We ran N12 on tetragonal Ta2Mo3 in I4/mmm (remark: without LO-TO splitting) and found that its maximum zone-center phonon frequency (no LO-TO splitting) is 272 cm-1.